Simulation summary

DFT-r2SCAN predicts that hexagonal PaZnGa (space group P63/mmc) has a volume per atom of 19.6 Å3/atom.